r²SCAN run on trigonal Pt₂Al₃ in P3̄m1, no. 164, C at a vacancy of Pt near Pt on Al's site, one Al(2d) atom replaced (remark: not checked against measurements) finished: formation energy relative to that of off-center C on Al's site, at the 2d Al site = -0.48 eV
r²SCAN run on interstitial F at the metastable form of the coincidence interface of Si-terminated NiSi2(111) with N-terminated TiN(111), optimal segregation site, A = 0.88 nm² per solute, coincidence lattice of 7:12 surface meshes, azimuthal rotation 10.9°, TiN strained by -2.8% and -2.8% (remark: an idealized interface, with no sites tried inside the TiN; the clean interface may be only metastable) finished: smallest F-Si spacing around the F solute = 1.65 Å, smallest F-Ni spacing around the F solute = 1.98 Å, Bader charge of the F solute = -0.89 e, Voronoi volume of the F solute = 12.4 Å3